Simulation summary

Nowotny–Juza LiMgAs(110) slab, 11.0 Å thin film; r²SCAN; avg. NN distance rNN: 2.617 Å; film thickness measured between the outermost atomic centers: 8.874 Å; smallest interatomic separation: 2.556 Å
H6 Mg1 Rb2 Zn1 [Fm-3m]; PBE; average electron effective mass: 0.28 m₀
magnesium telluride [I4/mmm], antimony-for-magnesium substitution (SbMg), doped with 12.5% antimony and biaxially strained by +1.5% in the (001) plane; PBEsol; unit-cell edge length a: 4.239 Å; c: 5.956 Å; avg. dopant–NN distance (6 neighbors): 3.037 Å; relative change in volume per atom: 1.602 %
Ge1 Si3 Ti1 Zr1 [C2]; r²SCAN; computed energy gap: 0.00 eV